Nd2InGa2 (P4/mbm, #127) was studied in r2SCAN+rVV10, where its imaginary part of the interband dielectric function averaged over 800–2500 nm equals 32.2, its ⟨σ_abs⟩/V over the 700–1350 nm band for a small sphere in H₂O equals 5.1 μm² per μm³ and its ⟨σ_abs⟩/V over the 400–700 nm band for a small sphere in H₂O equals 13.4 μm² per μm³.
Na2Sr6Ir (Fm-3m, #225) was studied in r2SCAN+rVV10, where its G-modulus equals 7 GPa and its Young's modulus of elasticity equals 18 GPa.
Within hybrid DFT (HSE06), Cu2SiSe3 (Cc, #9) is found to have a Δn at 248 nm (HSE06 bands) of 0.510 and a n(248 nm, HSE06) of 2.79.
Ag2In2TeS3 (C2) was studied in r2SCAN's bands fitted to HSE06's (with spin-orbit coupling), where its E_CBM − E_VBM of the bands used (HSE06+SOC) equals 1.27 eV.
A (10-11)-oriented surface of hexagonal titanium diboride was studied in DFT (r2SCAN), where its surface energy equals 3.24 J m⁻².
A (2 1 3)-oriented surface of chalcopyrite BeSnAs2 was studied in r2SCAN+rVV10 (remark: may be polar), where its surface energy equals 1.10 J m⁻².
Within r2SCANh, LiMgBN2 (I-4m2, #119) is found to have a ΔH_f of -1.08 eV atom⁻¹.
Within hybrid DFT (HSE06), CsMnH3 (P63/mmc) is found to have a calculated band gap of 2.64 eV.
Within r2SCAN, for the best-conducting or the mean polarisation, La3ZnGa2 (P-3m1, #164) (remark: above a zero of ε1 at 0.62 eV that is too damped to count) is found to have a lowest plasmon energy (best-conducting or mean polarization) of 12.31 eV.
Within DFT (PBEsol), TlSc4Se3 (P63/mmc, #194) is found to have an average volume per atom of 20.8 Å³ per atom.
Within DFT (r2SCAN), a (1 1 -1)-oriented surface of Ag2CuCoO4 (P2/m, #10) is found to have an ionization energy of 5.35 eV.
orthorhombic distrontium silicide was studied in perturbation theory (r2SCAN), where its electronic contribution to the dielectric constant as entered in AMSET equals 12.4.